Calculated properties

HSE06 gives HfMo2C3 [P-3m1] a near-Fermi-level density of states (DOS, window half-width ≈ 0.2 eV) of 0.453 states/eV per atom. PET-MAD-S 1.6+D3(BJ) (machine-learned potential) predicts that ScInS2 [R-3m] has a formation energy of -1.6 eV atom⁻¹.